Within derived from HSE06, and from the study of self-trapping (r2SCAN+rVV10, with the carrier's self-interaction removed), with any spin-orbit correction, F5H4NO2Zn4 in Pm, #6 is found to have a computed conduction band minimum relative to the small hole polaron level, with any spin-orbit correction to E_g of 2.76 eV.
Within DFT (r2SCAN), LaO4Pa in I41/amd, #141 is found to have a computed smallest direct gap of 3.32 eV.
Within r2SCAN+D4, the (0001) GaSi4Te surface in R3m, #160 is found to have a VBM depth below vacuum of 5.04 eV.
NbTe4 in P4/mcc, #124 was studied in r2SCAN+rVV10, where its enthalpy of formation equals -0.36 eV per atom.
Within r2SCAN+U+rVV10, CuO16S2Sb6 in P-1, #2 is found to have a shear modulus of elasticity of 22 GPa and a Young modulus of 56 GPa.
Within hybrid DFT (HSE06), BeO2Zn in P41212, #92 is found to have an enthalpy of formation of -2.15 eV per atom.
paratellurite (O2Te) was studied in hybrid DFT (HSE06), where its computed VBM–CBM gap equals 4.15 eV. When O2Te (P41212) is measured, the optical gap is 3.5 eV.
Within r2SCAN+rVV10, Cs2HfO3 in Pnma, #62 is found to have a shear modulus of elasticity of 16 GPa and a Young modulus of 42 GPa.